formula, symmetry, case, theory, remark, theoretical band-gap energy [eV], measured
CrCo8, I4/mmm, -, r2SCAN, -, 0.00, -
Zn4SSe3, Cm, "(010) facet, 7.9 Å thick", HSE06, -, 3.05, -
Ag2MgSiTeS3, Cm, -, r2SCAN+D4, -, 1.38, -
Al2Ga3P4Sb, R3m, "(11-20) facet, 7.9 Å thick", HSE06, -, 1.54, -
intermetallic TaRuAu, I4mm, -, sX-LDA, -, 0.00, -
HfTiPdCu, P4mm, "(110) surface, 6.8 Å film", PBEsol, -, 0.00, -
Cd5S4Se, R-3m, "(11-20) facet, 7.7 Å thick", HSE06, -, 1.09, -
TiWSiC3, P3m1, "(11-20) facet, 9.5 Å thick", HSE06, -, 0.00, -
As2SO2, C2, -, DD-RSH-CAM, -, 3.89, -
palladium copper germanide Pd6Cu5Ge, -, "(010) slab, thickness ≈ 13 Å, indices referred to the ordered cell, Ag substituted for the outermost Cu", HSE06, -, 0.00, -
molybdenum vanadium carbide MoVC2, -, "(10-10) slab, approximately 10 Å thick", PBEsol, -, 0.00, -
GeSiC, I41md, "(100) surface, 10.0 Å film", HSE06, -, 0.00, -
SiGe, C2, "(100) facet, film thickness: 7.9 Å, termination: H", PBEsol, -, 1.65, "Si0.5Ge0.5 (alloy, amorphous): optical gap 1.43 eV (film, hydrogenated a-Si,Ge:H, about 50 at.% Ge, magnetron sputtered, Tauc plot)"
intermetallic NbW2Mo4, I4mm, -, HSE06, -, 0.00, -
Pb3SeTe2, Pmmn, -, r2SCAN, -, 0.87, -
gallium scandium indium nitride Ga2ScIn3N6, P1, -, PBEsol, doubtful: it relaxed to a cell whose proportions differ from the given one's by over 8%, 0.92, -
CsRbH2Br4, I422, -, r2SCAN50, -, 8.19, -
Nb3SiN, Cmcm, -, HISS, -, 0.00, -
tin lead cadmium sulfide Sn2PbCd2S5, C2/m, -, LC-ωPBE, -, 4.80, -
SnZrS2Te2, Pm, "2D form, 1L", HSE06+D3(BJ), -, 0.00, -
intermetallic Ta10W, C2/m, "(100) facet, 11.7 Å thick", HSE06, -, 0.00, -
intermetallic RbNa2Bi, Pmmn, "(010) facet, 10.8 Å thick", HSE06, -, 0.53, -
intermetallic BaCd, Pm-3m, "(110) facet, 14.7 Å thick", HSE06, -, 0.00, -
intermetallic RhCo5Ni2, Pmmn, "(100) facet, 10.1 Å thick", vdW-DF2, -, 0.00, -
Ba2CN2BrI, P1, -, SCAN, -, 4.23, -
intermetallic HfVAu4, P4/mmm, "(101) facet, 12.8 Å thick", HSE06, -, 0.00, -
BaCaIrZn6, P3m1, -, r2SCAN, -, 0.00, -
potassium scandium sulfide KScS2, R-3m, "(11-20) facet, 7.6 Å thick", PBEsol, -, 2.11, -
MgLaZn2In, I-4m2, "(100) surface, 6.6 Å film", HSE12+SOC, -, 0.00, -
intermetallic Mg6Pt2Ag, P-3m1, "(10-10) facet, 11.9 Å thick", HSE12, -, 0.00, -
calcium platinum phosphide CaPt3P, I4mm, "(100) facet, 6.0 Å thick", r2SCAN+SOC, -, 0.00, "bulk CaPt3P (antiperovskite-based tetragonal, P4/nmm): band gap 0 eV (a metal, no gap)"
CsRbSn4Br10, I422, -, r2SCAN, -, 2.67, -